{"formula": "AlMe3 adsorbed on AlN(10-10), with one F on each top Al and one H on each top N", "case": "undissociated, 1.08 molecules/nm²", "xc": "r2SCAN+rVV10", "remark": "not checked against measurements", "adsorption energy (against half a free Al2Me6 molecule) [eV]": -0.40}
{"formula": "AlMe3 adsorbed on fluorinated bixbyite Y2O3(111), with 9.3 F per nm²", "case": "undissociated, 0.52 molecules/nm²", "xc": "ωB97M-V//r2SCAN+rVV10", "remark": "not checked against measurements; one of several forms of this termination", "adsorption energy (against half a free Al2Me6 molecule) [eV]": -1.72}